Computed values

Formula  Symmetry  Case  Theory  Remark  Result
SiO2  P3121  (0001) surface, α-quartz structure, 16.2 Å slab, cut between atomic planes 0.54 Å apart, with O outermost on both sides, reconstructed in a cell of 4.91 × 8.51 Å, for the O atom 0.06 Å below the outermost atom  r2SCAN  the slab may have begun to change phase, so it may depend on the thickness; the clean faces are a reconstruction, which may need heat to form; may depend on the slab's thickness  Bader charge -1.63 e; shortest O-Si distance 1.607 Å
WC(01-12) slab  No. 187  WC-type structure, 16.1 Å thick slab, stepped surface, 5.79 × 5.82 Å cell, one of the two faces, C atom 1.48 Å below the topmost atom  r2SCAN  r2SCAN probably overstates the clean faces' magnetism  Bader charge -1.44 e; shortest C-W distance 2.107 Å
ZrB2(11-20) slab  No. 191  AlB2-type structure, 15.8 Å thick slab, stepped surface, 5.49 × 7.10 Å cell, one of the two faces, Zr atom 1.51 Å below the topmost atom  r2SCAN  -  Bader charge 1.60 e; shortest Zr-B distance 2.473 Å
BP  F-43m  (100) surface, 18.1 Å slab, cut between atomic planes 1.13 Å apart, with P outermost on one side and B on the other, reconstructed in a cell of 3.21 × 6.41 Å, on the side cut with P outermost, for the outermost P atom  r2SCAN  may depend on the slab's thickness  Bader charge -0.30 e; shortest P-B distance 1.959 Å
SnBaO3(110) slab  No. 221  cubic perovskite structure, 17.5 Å slab, with a stepped cut in a cell of 5.84 × 8.27 Å, for the outermost O atom  r2SCAN  may depend on the slab's thickness  Bader charge -1.27 e; shortest O-Sn distance 1.942 Å
Zn(11-20) slab  No. 194  Zn atom 0.19 Å beneath the outermost atom of a slab with a stepped cut, thickness 15.7 Å, in-plane cell 4.52 Å × 9.84 Å  r2SCAN  may depend on the slab's thickness  Bader charge 0.04 e; shortest Zn-Zn distance 2.551 Å